Calculated properties

Task: estimate the r²SCAN+rVV10 result for Ca2AuSb (Pnma).
Answer: density 5.96 g/cm³, decomposition energy (negative if stable) 41 meV per atom, atomization energy per atom 3.76 eV per atom and electronic DOS g(EF) 0.29 per eV per atom